{"formula": "ZnSc4N3", "sg": "P63/mmc, no. 194", "case": "Fe on the Zn site, Fe doping level: 25%", "xc": "SOGGA11", "density of states within about 0.4 eV of the Fermi energy [states/eV per atom]": 0.437, "maximum local spin moment [Bohr magnetons]": 2.498}
{"formula": "ordered In0.5Ga0.5P0.25Sb0.75", "sg": "Amm2, no. 38", "xc": "LDA", "V/N [Å^3/atom]": 28.5}
{"formula": "O1-NiO2", "sg": "P-3m1, no. 164", "case": "Sc on the Ni site, site fraction 1/9", "xc": "r2SCAN+D3(BJ)", "total magnetic moment per cell [Bohr magnetons]": 1, "maximum local spin moment [Bohr magnetons]": 0.114}
{"formula": "In3Hf2Mg", "sg": "P4/mmm, no. 123", "xc": "r²SCAN", "V/N [Å^3/atom]": 21.6}
{"formula": "Ag3AsS4", "sg": "I-42m", "xc": "LDA", "remark": "doubtful", "orientationally averaged effective hole mass (harmonic average) [m_0]": 0.874}
{"formula": "AgInSeSO8", "sg": "Cm", "xc": "GGA-PBEsol", "calculated band-gap energy [eV]": 1.17}
{"formula": "InIrGd", "sg": "P31m, no. 157", "case": "Pd on the Ir site (next to 6 Gd and 3 In), site fraction 1/9", "xc": "HSE12s", "density of states within about 0.4 eV of the Fermi energy [states/eV per atom]": 0.533, "spin polarization P close to the Fermi level [%]": 11.75, "total magnetic moment per cell [Bohr magnetons]": 65.09, "maximum local spin moment [Bohr magnetons]": 7.157}
{"formula": "CdZn5S5Se", "sg": "Cm", "xc": "r²SCAN", "length of lattice vector a [Å]": 17.01, "unit-cell parameter b [Å]": 3.878, "unit-cell parameter c [Å]": 7.828}